Calculated properties

crystal, symmetry, case, functional, remark, result
Hf3Pd2NiGaAl2, -, "(010) film, about 12 Å thick ({10-10} on the underlying hexagonal axes), with Au for the outermost Pd", MGGAC, -, vacuum work function 4.35 eV
Tl₂HgBr₄ (110), "C2/m, #12", 8.4 Å thick, TASK, -, electron affinity (EA) 2.95 eV
Mn, "Cmcm, #63", -, DFT-r2SCAN, -, average DOS within approximately ±0.2 eV of the Fermi level 1.155 states/eV per atom
Au₃O₄ (001), "P2₁/c, #14", 8.1 Å thick, DFT-r2SCAN, -, surface energy 1.34 J m⁻²
Ta2Nb5, I4/mmm, "(110) surface, 11.6 Å film", DFT-r2SCAN, -, surface energy 2.32 J m⁻²
FeSi, "Pm3̄m, #221", "substitutional As on the Si site, 1 out of 16", DFT (LDA), doubtful: it includes the strain energy of another functional's geometry, substitution energy E_sub 2.07 eV
CdSnGe₂O₆ (001), "C2/c, #15", 10.5 Å thick, DFT (LDA), -, ionization potential 5.91 eV
YZnSbO (100), "P4/nmm, #129", 6.1 Å thick, DFT-HSE06, -, calculated bandgap energy 0.00 eV
Ca4S3, R-3m, "(10-11) surface, 3.4 Å film", DFT-HSE06, -, average DOS within approximately ±0.2 eV of the Fermi level 0.333 states/eV per atom
Ca₃PBrCl₂, "P4/mmm, #123", -, LAK, -, calculated bandgap energy 2.26 eV
Rh₂ZnIn₅, "P4₂/m, #84", "neutral Zn-on-In antisite (2-fold site), simulation box of 32 atoms", DFT-r2SCAN, -, average outward relaxation of the first-neighbor shell around the defect -0.058 Å; greatest distance moved by any host atom 0.120 Å
Ti₅Mo (001), "P1̄, #2", 19.8 Å thick, DFT-r2SCAN, -, surface energy 1.97 J m⁻²
La4GeAs2, I-42d, -, r2SCAN+SOC, -, average DOS within approximately ±0.4 eV of the Fermi level 0.805 states/eV per atom
WTiC₂, "Pmm2, #25", "substitutional Zr on the Ti site, 1 out of 8", OFR2, doubtful: it includes the strain energy of another functional's geometry, substitution energy E_sub 0.28 eV
Rb₂MnI₆ (111), "Fm3̄m, #225", 6.4 Å thick, r2SCAN+rVV10, -, maximum atom-resolved spin moment 3.624 μ_B
Cs₂K₂Na₄TeSe₃, "Pm, #6", -, MACE-MPA-0 (machine-learned potential), -, volume 33.8 Å3/atom